First-principles data

Mg2Cu2Ga3 in C2/m by SevenNet-l3i5 (machine-learned potential) -> bulk modulus B_0 67 GPa
CsYS2 in P63/mmc by LDA -> calculated energy band gap 1.97 eV